First-principles data

Ba3Sr2As3 (space group P63/mcm) / r2SCAN+rVV10 shifted to the HSE06 gap / birefringence at long wavelengths: 0.165 / birefringence at 589 nm: 0.017